crystal; space group; system; theory; remark; result
(001)-oriented InPd2Sb surface; P21/c; 9.2 Å thick; r2SCAN; -; WF 4.4 eV
germanium (Ge); P43212; substitutional tungsten (site 1 of 2), on 1 of 48 sublattice sites; r2SCAN; -; "total spin magnetic moment of the cell 2 μB; maximum site-projected spin moment 1.308 μB"
Cd2Ag3CuGe2Te8; C2; -; r2SCAN; -; E_form -0.2 eV per atom
Ti4RhAg; -; (110) film, about 8 Å thick, with Ir for the outermost Rh; HSE06; -; magnetization M 0.4 μB per atom
Zn3Cd2S2Se3; R3m; -; r2SCAN; -; E_form -0.8 eV per atom
In4RbKCs2O4; P1; -; MACE-MPA-0 (machine-learned potential); -; "polycrystalline transverse sound velocity 1.397 km/s; Θ_D (elastic) 151.9 K"
CuPdZrMg; F-43m; -; r2SCAN; -; "DOS near E_F (about ±0.2 eV) 0.750 states/eV per atom; average electron speed at the Fermi level 4.209 10⁵ m/s"
Ta2BaS6; C2/m; -; HSE06; -; atomic volume 27 Å³/atom
In2AgMnSe3S; Cm; -; PBEsol; -; "average bond length from Se to its 4 closest atoms 2.604 Å; average bond length from S to its 4 closest atoms 2.486 Å"
(10-10)-oriented AlCoU surface; P-62m; 5.6 Å thick; r2SCAN; doubtful; "DOS near E_F (about ±0.2 eV) 0.886 states/eV per atom; spin polarization around the Fermi energy 43.71 %; maximum site-projected spin moment 2.052 μB"
IrNiMoHg; I4/mmm; -; r2SCAN; -; K_0 195 GPa
ordered Hf2.5Ti1.5Zn; Amm2; -; PET-MAD-S 1.6 (machine-learned potential); -; "isotropic shear modulus μ (Hill approximation) 31.44 GPa; Young's modulus (Voigt–Reuss–Hill average) 85.02 GPa; maximum zone-centre vibrational frequency of the computational cell 215.2 cm-1; mixing energy relative to Ti4Zn and Hf4Zn in the I4/mmm structure 32.54 meV/atom; Poisson's ratio (Hill) 0.352; longitudinal wave speed c_L in a polycrystal 3.696 km/s"
(100)-oriented BaPt2GeBi surface; P21/m; 19.1 Å thick; MS-PBEl; -; DOS near E_F (about ±0.2 eV) 0.467 states/eV per atom
Ca3NSb; P63/mmc; Si substituting for Sb, 1 in 6; r2SCAN; -; energy of substitution 2.9 eV
(10-10)-oriented In3AuSr3Ge2 surface; P-62m; 19.6 Å thick; vdW-DF3-opt2; -; WF 3.0 eV
Pd6HfSc; P63/mmc; yttrium dopant on a scandium site, on 1 of 4 sublattice sites; r2SCAN; -; energy of substitution 0.1 eV